Simulation summary

[PET-OMat-S (machine-learned potential)] Ga2BN3 in Imm2, (100) surface, 5.9 Å film: surface energy σ = 1.30 J/m2
[r2SCAN] tetragonal intermetallic Hf2Zr2PtAu3 in I4mm, tetragonal: formation enthalpy = -0.68 eV per atom
[v2-sregTM] tetragonal potassium silver copper fluoride (K2AgCuF6) in I4/mmm, tetragonal: density of states within about 0.4 eV of the Fermi energy = 0.328 states/eV per atom
[r2SCAN] tetragonal intermetallic V2Ir9Zn in P4/mmm, tetragonal, Ga atom occupying a Zn lattice site, 1 in 4: density of states within about 0.4 eV of the Fermi energy = 0.714 states/eV per atom
[PBEsol+DMFT] LaScNiP2 in P63mc: calculated bandgap energy = 0.00 eV
[DD-RSH-CAM] Al2ZnO4 spinel: calculated width of the largest electronic gap close to E_F = 8.091 eV, calculated electronic gap between occupied and empty levels = 8.091 eV
[PET-OMat-S (machine-learned potential)] rhombohedral lithium lead manganese chloride (Li2PbMnCl6) in R-3, rhombohedral: formation enthalpy = -1.57 eV per atom
[PET-OMat-S (machine-learned potential)] tetragonal intermetallic Ti6VCrMn8 in I4/mmm, tetragonal: formation enthalpy = -0.27 eV per atom